With ωB97M-V//ωB97X-D3(BJ), we obtain for the gas-phase dissociation Ti(OMe)4(NHMe2)⁻ → Ti(OMe)3(NHMe2)⁻ + OCH3 (remark: not checked against measurements; a ground state's spin is unsure; spin-contaminated) an energy of dissociation at 0 K of 4.61 eV.

With ωB97M-V//ωB97X-D3(BJ), we obtain for the gas-phase dissociation Sc(NH2)(OEt)2⁺ → Sc(OEt)2 + NH2⁺ (remark: not checked against measurements) an energy of dissociation at 0 K of 7.15 eV.

Calculations on the gas-phase dissociation La(OH)(OEt)2⁻ → La(OH)(OEt)⁻ + OEt with ωB97M-V//ωB97X-D3(BJ) (remark: not checked against measurements; a structure keeps a stray imaginary mode) yield an energy of dissociation at 0 K of 4.35 eV.

Calculations on the gas-phase dissociation MoCl4(thf)2⁺ → MoCl4(thf)⁺ + THF (thf: tetrahydrofuran) with ωB97M-V//ωB97X-D3(BJ) (remark: not checked against measurements; far from the other functionals) yield an energy of dissociation at 0 K of 1.36 eV.

Calculations on the gas-phase dissociation Sn(MeCp)2⁺ (rearranged) → Sn(MeCp)⁺ + MeCp with ωB97M-V//ωB97X-D3(BJ) (remark: not checked against measurements) yield an energy of dissociation at 0 K of 0.73 eV.

With ωB97M-V//ωB97X-D3(BJ), we obtain for the gas-phase dissociation NbCl4(NHtBu)⁺ → NbCl3(NHtBu) + Cl⁺ (remark: not checked against measurements; the ion is at best metastable) an energy of dissociation at 0 K of 7.17 eV.

With ωB97M-V//ωB97X-D3(BJ), we obtain for the gas-phase dissociation MnCp(CO)2(NH3)⁺ → MnCp(CO)(NH3) + CO⁺ (remark: not checked against measurements; the double hybrid and the other functionals disagree; a ground state's spin is unsure) an energy of dissociation at 0 K of 9.54 eV.

Calculations on the gas-phase dissociation SeCl(NHtBu)⁺ → SeCl + NHtBu⁺ (rearranged) with ωB97M-V//ωB97X-D3(BJ) (remark: not checked against measurements; the ion is at best metastable) yield an energy of dissociation at 0 K of -0.67 eV.

With ωB97M-V//ωB97X-D3(BJ), we obtain for the gas-phase dissociation NbF5(PMe3)⁺ (in loosely held pieces) → NbF5 + PMe3⁺ (remark: not checked against measurements) an energy of dissociation at 0 K of 0.31 eV.

With ωB97M-V//ωB97X-D3(BJ), we obtain for the gas-phase dissociation Ti(OtBu)4⁻ → Ti(OtBu)3⁻ + OtBu (remark: not checked against measurements) an energy of dissociation at 0 K of 4.55 eV.

Calculations on the gas-phase reaction SnH$_{2}$(CO)⁻ (weakly bound complex) → SnH(CO) + H⁻ with ωB97M-V//ωB97X-D3(BJ) (remark: not checked against measurements) yield an energy of dissociation at 0 K of 2.65 eV.

Calculations on the gas-phase dissociation SbCl3(OMe2)⁺ → SbCl2(OMe2)⁺ + Cl with ωB97M-V//ωB97X-D3(BJ) (remark: not checked against measurements) yield an energy of dissociation at 0 K of 0.77 eV.

Calculations on the gas-phase dissociation Cr(CO)5(SMe2)⁺ → Cr(CO)5 + Me2S⁺ with ωB97M-V//ωB97X-D3(BJ) (remark: not checked against measurements; far from the other functionals; the double hybrid and the other functionals disagree) yield an energy of dissociation at 0 K of 3.03 eV.

Calculations on the gas-phase dissociation Co(iPr-amd)2⁺ → Co(iPr-amd)⁺ + iPr-amd (iPr-amd: N,N'-diisopropylacetamidinato) with ωB97M-V//ωB97X-D3(BJ) (remark: not checked against measurements) yield an energy of dissociation at 0 K of 3.48 eV.

With ωB97M-V//ωB97X-D3(BJ), we obtain for gas-phase elimination of the PF$_{3}$⁻ anion from Fe(CO)$_{3}$(PF$_{3}$)⁻ to leave Fe(CO)$_{3}$ (remark: not checked against measurements) an energy of dissociation at 0 K of 3.86 eV.

Calculations on the gas-phase dissociation Ga(OH)(Me-amd)2⁺ → Ga(Me-amd)2 + OH⁺ (Me-amd: N,N'-dimethylacetamidinato) with ωB97M-V//ωB97X-D3(BJ) (remark: not checked against measurements) yield an energy of dissociation at 0 K of 10.57 eV.

With ωB97M-V//ωB97X-D3(BJ), we obtain for the gas-phase dissociation LaCl2(NEt2)⁺ → LaCl2⁺ + NEt2 (remark: not checked against measurements) an energy of dissociation at 0 K of 2.27 eV.

With ωB97M-V//ωB97X-D3(BJ), we obtain for the gas-phase dissociation NbF5(NHMe2)⁻ → NbF4(NHMe2) + F⁻ (remark: not checked against measurements) an energy of dissociation at 0 K of 3.48 eV.

Calculations on the gas-phase dissociation Ru(acac)2(cod)⁺ → Ru(acac)2⁺ + cod (acac: acetylacetonato, cod: 1,5-cyclooctadiene) with ωB97M-V//ωB97X-D3(BJ) (remark: not checked against measurements) yield an energy of dissociation at 0 K of 2.38 eV.

With ωB97M-V//ωB97X-D3(BJ), we obtain for the gas-phase dissociation TaO(OH)(OtBu)2⁺ → Ta(OH)(OtBu)2 + O⁺ (remark: not checked against measurements) an energy of dissociation at 0 K of 12.44 eV.

With ωB97M-V//ωB97X-D3(BJ), we obtain for the gas-phase dissociation ZnEt(SMe)⁺ → ZnEt + SMe⁺ (rearranged) (remark: not checked against measurements) an energy of dissociation at 0 K of 2.73 eV.

Calculations on the gas-phase dissociation Nb(SiMe3)F4⁻ → Nb(SiMe3)F3 + F⁻ with ωB97M-V//ωB97X-D3(BJ) (remark: not checked against measurements) yield an energy of dissociation at 0 K of 3.83 eV.

With ωB97M-V//ωB97X-D3(BJ), we obtain for the gas-phase dissociation Mo(NCMe)2⁺ (rearranged) → Mo(NCMe)⁺ (rearranged) + MeCN (NCMe: acetonitrile) (remark: not checked against measurements) an energy of dissociation at 0 K of 2.00 eV.

Calculations on the gas-phase dissociation Si(NMe2)2(OEt)⁺ → Si(NMe2)(OEt) + NMe2⁺ (rearranged) with ωB97M-V//ωB97X-D3(BJ) (remark: not checked against measurements) yield an energy of dissociation at 0 K of 2.38 eV.